Calculated properties

Crystal	Symmetry	Case	Functional	Remark	Fermi contact term for ³⁵Cl [MHz]	³⁵Cl dipolar hyperfine constant T (A∥ = a_iso + 2T) [MHz]
4H-CSi	-	substitutional Cl on the C site next to substitutional vanadium on the Si site, 4H polytype, charge +3, spin 1/2, on the quasi-cubic site of C and the quasi-cubic site of Si, about Cs symmetry, nucleus: Cl with 3 Si at 2.30 to 2.31 Å and 1 V at 2.47 Å, part of the defect, 2.47 Å from the atom with the most spin	DD-PBE0 on HSE06 geometries	the isotropic part lacks core polarization	-4.00	-0.55
β-Ga2O3	C2/m	C–Cl complex (C_{O}–Cl_{O}), charge 0, spin 1/2, on the O site with 3 Ga at a mean 1.91 Å and the O site with 4 Ga at a mean 2.01 Å, about Cs symmetry, nucleus: Cl with 3 Ga at 2.21 to 2.49 Å, part of the defect, 2.92 Å from the atom with the most spin	DFT-HSE06	this charge is never the stable one; the isotropic part lacks core polarization; in a test radical the isotropic part was over 25% off the all-electron value	1.56	2.42